LDA predicts that Zr₃AgAl₃Si₂ [P6̄2m] has a calculated band gap of 0.00 eV. HSE06 predicts that Be3Hg2SSe4 [R3m] has a calculated band gap of 0.77 eV.